Simulation summary

Within r2SCAN shifted to the HSE06 gap, NaCuTiSe3 (P21/m, no. 11) is found to have a refractive index at 589 nm (along b) of 3.30, a refractive index at 589 nm (at 4° from a) of 3.03 and a refractive index at 589 nm (nearly perpendicular to the ab plane) of 3.64.
Mn2NiPd8 (C2/m, no. 12) was studied in r2SCAN + SOC, where its magnetic anisotropy constant equals 0.14 MJ/m³, its magnetic anisotropy energy equals 0.048 meV per magnetic atom and its spin magnetisation equals 0.13 T.
Within r2SCAN+rVV10 shifted to the HSE06 gap, BaCaCdSe3 (Cmcm) is found to have a calculated onset above band gap of 0.06 eV, an onset of direct absorption at 10 per μm of 3.83 eV, a direct absorption at 589 nm of 0.00 per μm and an efficiency of an ideal solar cell 0.5 μm thick by direct absorption of 7.0 %.
Ca2IrPdSn4 (Amm2, no. 38) was studied in DFT (r2SCAN), where its permittivity at 633 nm (ε1) equals 0.90 and its permittivity at 633 nm (ε2) equals 16.